DFT results

AcTc2O8Br (C2/m) was studied in HSE06, where its calculated electronic band gap equals 3.0 eV.
Within r2SCAN, Mg$_{4}$P$_{6}$N$_{12}$Te (I$\bar{4}$3m, cubic) is found to have a mean Bader basin volume V$_{Bader}$ of Mg of 5.6 Å³, a mean Bader basin volume V$_{Bader}$ of P of 3.4 Å³, a mean Bader basin volume V$_{Bader}$ of N of 16.8 Å³ and a mean Bader basin volume V$_{Bader}$ of Te of 53.1 Å³.
V2MoSe6 (C2/m) was studied in r2SCAN+rVV10, where its D(E$_{F}$) equals 0.18 per eV per atom.
Th5Pb3 (P63/mcm) was studied in r2SCAN, where its volume-normalized absorption cross section of a small nanosphere in water (400–700 nm) equals 15 μm²/μm³ and its volume-normalized absorption cross section of a small nanosphere in water (700–1350 nm) equals 4.4 μm²/μm³.
Within r2SCAN+rVV10 shifted to the HSE06 gap, Rb4Ce3ScS8 (R-3m) is found to have an E$_{onset}$ (direct absorption, α = 1/μm) of 2.90 eV, a calculated absorption threshold measured from the band-gap energy of 0.14 eV, an E$_{onset}$ (direct absorption, α = 10/μm) of 5.22 eV, an α$_{dir}$(589 nm) of 0.00 per μm and an ideal solar cell efficiency for a 0.5 μm thick absorber with direct absorption only of 5.4 %.
Within r2SCAN, CaMn$_{2}$Si$_{2}$ (I4/mmm, tetragonal) is found to have a formation energy per atom of -0.5 eV atom⁻¹.
Sr2PtAu (Amm2) was studied in r2SCAN, where its R at λ = 450 nm equals 42 %, its R at λ = 550 nm equals 45 %, its R at λ = 633 nm equals 41 % and its R at λ = 650 nm equals 41 %.
Within r2SCAN, Y$_{6}$In$_{2}$N (Fm$\bar{3}$m, cubic) is found to have an imaginary part of the interband dielectric function at 0.5 eV of 51, an imaginary part of the interband dielectric function at 0.75 eV of 49, an imaginary part of the interband dielectric function at 1 eV of 8.2, an imaginary part of the interband dielectric function at 1.25 eV of 21, an imaginary part of the interband dielectric function at 1.5 eV of 29 and an imaginary part of the interband dielectric function at 2 eV of 16.